DFT results

Calculations on the (110) surface of ZrAgAl in Cmcm (9.1 Å film) with r2SCAN+SOC yield a mean density of states in a window of roughly ±0.2 eV centred on E$_F$ of 0.717 states/eV per atom. Calculations on AuAl$_8$ in I4/mmm, No. 139 with DFT-HSE06 yield a mean density of states in a window of roughly ±0.2 eV centred on E$_F$ of 0.273 states/eV per atom. Calculations on the (010) face of ZrGe (zirconium monogermanide) in Cmcm, No. 63 (d$_{slab}$ = 10.1 Å) with DFT-PBEsol yield a mean density of states in a window of roughly ±0.2 eV centred on E$_F$ of 0.657 states/eV per atom. With DFT-HSE06, we obtain for a (110) film of Mg3RhCu2 (about 9 Å thick, with Ag for the outermost Mg) (remark: doubtful) a mean density of states in a window of roughly ±0.2 eV centred on E$_F$ of 0.276 states/eV per atom. With DFT-r2SCAN, we obtain for the (110) face of Zr$_2$Ni$_2$GeSb in I$\bar{4}$2d, No. 122 (d$_{slab}$ = 8.4 Å) a mean density of states in a window of roughly ±0.2 eV centred on E$_F$ of 0.594 states/eV per atom. Calculations on the (010) face of La$_2$NiSb in Pnma, No. 62 (d$_{slab}$ = 11.2 Å) with DFT-HSE06 yield a mean density of states in a window of roughly ±0.2 eV centred on E$_F$ of 0.618 states/eV per atom. Calculations on MnRuIrGe in F$\bar{4}$3m, No. 216 with DFT-r2SCAN yield a mean density of states in a window of roughly ±0.2 eV centred on E$_F$ of 0.555 states/eV per atom, an average Fermi velocity of 3.231 10⁵ m/s, a spin polarization near E$_F$ of 91.72 % and a highest spin magnetic moment among all atomic sites of 3.693 μB. With DFT-HSE06, we obtain for the (110) face of WFe$_2$Al in P4/mmm, No. 123 (d$_{slab}$ = 8.1 Å) a mean density of states in a window of roughly ±0.2 eV centred on E$_F$ of 0.251 states/eV per atom. Calculations on the (110) face of Pd$_2$AuBi in Fm$\bar{3}$m, No. 225 (d$_{slab}$ = 4.6 Å) with r2SCAN+SOC (remark: doubtful) yield a mean density of states in a window of roughly ±0.2 eV centred on E$_F$ of 0.720 states/eV per atom. With DFT-PBEsol, we obtain for the (101) face of LaNi$_4$Ge$_2$ in I4/mcm, No. 140 (d$_{slab}$ = 10.5 Å) a mean density of states in a window of roughly ±0.2 eV centred on E$_F$ of 0.716 states/eV per atom. Calculations on the (110) face of Ti$_4$TaRu$_3$Al$_2$ in P4mm, No. 99 (d$_{slab}$ = 8.5 Å) with DFT-r2SCAN yield a mean density of states in a window of roughly ±0.2 eV centred on E$_F$ of 0.599 states/eV per atom. Calculations on the (110) face of Y$_4$ZnAl$_3$ in P4/mmm, No. 123 (d$_{slab}$ = 5.0 Å) with DFT-HSE06 (remark: doubtful) yield a mean density of states in a window of roughly ±0.2 eV centred on E$_F$ of 0.593 states/eV per atom.